With DFT-PBEsol, we obtain for L12 Fe$_3$Pt (remark: doubtful) an average electron speed at the Fermi level of 2.997 10⁵ m/s.
Calculations on TiTaRu2 (Fm-3m) (at 12 GPa) with revPBE yield an average electron speed at the Fermi level of 3.574 10⁵ m/s.
With DFT-PBE, we obtain for PdCoOS (R3m) an average electron speed at the Fermi level of 2.935 10⁵ m/s.
Calculations on B2 PdCu (Pm-3m) with WC yield an average electron speed at the Fermi level of 3.736 10⁵ m/s, a ħω_p (directional average) of 5.966 eV and a ρ$_{0λ}$ averaged over transport directions of 8.609 10⁻¹⁶ Ω m².
Calculations on TaNbC (P3m1) (under biaxial strain of +3% in the (11-20) plane) with DFT-PBE (remark: doubtful) yield an average electron speed at the Fermi level of 2.710 10⁵ m/s.
Calculations on HfN (P63/mmc) (-2% biaxial strain in the (0001) plane) with DFT (LDA) (remark: doubtful) yield an average electron speed at the Fermi level of 5.158 10⁵ m/s.
Calculations on Al with DFT (r2SCAN) (remark: doubtful) yield an average electron speed at the Fermi level of 15.26 10⁵ m/s.
Calculations on NbN (Fm-3m) with DFT (r2SCAN) (remark: doubtful) yield an average electron speed at the Fermi level of 8.880 10⁵ m/s.
Calculations on EuSnSb$_2$ (P3m1) with DFT-PBEsol yield an average electron speed at the Fermi level of 1.283 10⁵ m/s and a largest atomic spin magnetic moment of 6.525 Bohr magnetons.
Calculations on L11 NiCu (R-3m) with DFT-PBEsol yield an average electron speed at the Fermi level of 3.601 10⁵ m/s.
Calculations on S (Pm-3m) with PBE+D3(BJ) (remark: doubtful) yield an average electron speed at the Fermi level of 15.06 10⁵ m/s.
Calculations on SnCdS$_2$ (P4/mmm) (at the lattice parameters of SnGeS$_2$) with DFT (LDA) (remark: doubtful) yield an average electron speed at the Fermi level of 6.772 10⁵ m/s.
Calculations on Cd$_3$Zn (Pm-3m) with PW91 (remark: doubtful) yield an average electron speed at the Fermi level of 12.87 10⁵ m/s.
With DFT-PBEsol, we obtain for V2CSi (R-3m) (+0.75% biaxial strain in the (0001) plane) an average electron speed at the Fermi level of 2.896 10⁵ m/s, a ΔE vs. the undeformed cell of 1.170 meV per atom and a half-trace of the in-plane stress tensor (compression negative) of 2.239 GPa.
With DFT (LDA), we obtain for FeCoPtNi (Pmmm) (remark: doubtful) an average electron speed at the Fermi level of 3.346 10⁵ m/s.
Calculations on NbC (P6$_3$/mmc) (at the lattice parameters of NbN) with AM05 (remark: doubtful) yield an average electron speed at the Fermi level of 4.444 10⁵ m/s.